Simulation summary

Formula & Space group & Theory & D(E) averaged from about 0.4 eV below to about 0.4 eV above E$_F$ [states/eV per atom] \\
\hline
aluminum tin sulfide AlSnS$_2$ & I4/mcm & TM & 0.309 \\